First-principles data

At the r²SCAN+rVV10 level, a surface Si atom (bonded to H and 2 O, and to O of the adsorbate; 0.4 Å above the adsorbate-free surface's top heavy atom) beside adsorbed atomic O on α-cristobalite SiO2(101) with 4.9 Si-H per nm² (coverage 0.61 per nm²) (remark: at best metastable, as a reacted form is lower; a bond of the surface opens) shows a Si–H bond length of 1.47 Å, a Si–O bond length of 1.61 Å and a Si–O(ads) bond length of 1.67 Å. At the r²SCAN ΔSCF on r²SCAN+rVV10 geometries level, a Co atom (bonded to 5 C and Co; one of 2 alike) of intact adsorbed dicobalt hexacarbonyl tert-butylacetylene on (-111)-oriented monoclinic HfO2 after surface hydroxylation (2.3 × 10¹⁴ terminal and 2.3 × 10¹⁴ bridging OH groups/cm²) (coverage = 0.76/nm2) (remark: not checked against measurements; less sure for a transition metal in a compound) shows an initial-state part of the Co 2p3/2 shift (relative to Co bonded to 5 C and Co in gaseous CCTBA) of 0.70 eV.